Computed values

Q: What does PBEsol give for B33 NiTi (Cmcm)?
A: The N(E) within ~0.2 eV of E_F is 0.697 states/eV per atom and the average Fermi velocity is 2.046 10⁵ m/s.

Q: What does PBEsol give for the ordered Mg0.25Zn0.75S (11-20) surface (P3m1, no. 156) (7.7 Å film)?
A: The nearest-neighbor distance averaged over all atoms is 2.284 Å, the slab thickness d between the centres of the outermost atoms is 6.330 Å and the shortest interatomic distance is 2.237 Å.